formula  space group  theory  surface energy γ [J m-2]
YZr$_2$NbSnC$_3$(10$\bar{1}$2) surface  P6$_3$mc  r2SCAN  1.88
UNi$_2$Zn$_3$(011) surface  Imm2  r2SCAN  1.48